Formula  System  Functional  Remark  C_Q (e²qQ/h) of ⁶⁷Zn [MHz]  Asymmetry parameter η of the electric field gradient tensor
low-density non-crystalline InGaZnO4 (mass density 4.75 g/cm³)  Zn atom (bonded to 4 O; 3.52 Å from the defect) at interstitial H (charge -1; as H on metal; nearest metals Ga at 1.6 Å, In at 2.2 Å, Zn at 3.5 Å, Zn at 3.8 Å and In at 4.0 Å)  r²SCAN  such values missed their lab check; a learned potential made the glass; usually not the lowest form at this charge  22.5  0.44